First-principles data

compound	space group	system	functional	cell parameter a [angstrom]	lattice parameter c [angstrom]	mean dopant–neighbour distance over the 8 closest atoms [angstrom]	ΔV/V (per-atom volumes) [%]
YPt$_{4}$GaAl$_{2}$	R-3m	substitutional Pb on the Ga site, substituted fraction x = 1/4	r2SCAN	4.273	26.23	2.721	2.156